4H-SiC, vanadium substitutional on Si complexed with the Si vacancy, first defect on the hexagonal (h) and second on the cubic (k) Si site, net magnetic moment 1 μB when the charge is -2 and 0 μB when it is -3; DD-r2SCAN (remark: the spin is unsure; may be a broken-symmetry spin state; such barriers missed their lab check, and real ones can be far lower); height of the crossing point above the initial-state minimum in the configuration coordinate diagram, electron capture at q = -2: 0.09 eV; nonradiative electron capture barrier in the Marcus approximation, charge state -2 before capture: 0.09 eV